DFT results

1. ZnO, Sn replacing Zn neighboring Cu replacing Zn, charge +1, atom: Sn with 4 O at 1.95 to 2.04 Å, part of the defect: r2SCAN ΔSCF (remark: such values missed their lab check, which had only other elements) Sn 3d initial-state CLS vs. Sn_Zn (q = +2) -0.60 eV